Computed values

ωB97M-V//ωB97X-D3(BJ) predicts that the gas-phase dissociative ionization e⁻ + Sc(NMe2)2(OH) → Sc(NMe2)(OH)⁺ + NMe2 + 2 e⁻ (remark: not checked against measurements) has a 0 K thermochemical threshold energy of 9.25 eV.